First-principles data

| formula | symmetry | functional | density [g cm⁻³] | formation energy with respect to competing phases [meV per atom] | cohesive energy [eV atom⁻¹] |
|---|---|---|---|---|---|
| SiSO4 | P1 | r2SCAN+rVV10 | 2.56 | 32 | 5.25 |